Simulation summary

When a (010) slab of Sc5ZrRh6 (Cmmm) (slab thickness = 13.5 Å) is calculated with r2SCAN meta-GGA, the electronic DOS in a window of about ±0.2 eV centered on the Fermi energy is 0.618 states/eV per atom.
We ran HSE06 hybrid DFT on a (100) slab of BaTiO3 (C2/m) (slab thickness = 12.9 Å) and found that its calculated band gap is 5.01 eV. As measured, bulk BaTiO3 (perovskite, P4mm) has a band gap of 3.3 eV (approximate).
When the (010) surface of Y2Rh2Zn (Immm) (8.7 Å film) is calculated with HSE06 hybrid DFT, the electronic DOS in a window of about ±0.2 eV centered on the Fermi energy is 0.352 states/eV per atom.
When Sr2MoAlO6 (Fm-3m) is calculated with DFT (PBEsol), the electronic DOS in a window of about ±0.4 eV centered on the Fermi energy is 0.364 states/eV per atom, the DOS spin polarization near EF is 47.03 % and the maximum spin magnetic moment on a single atom is 0.525 Bohr magnetons.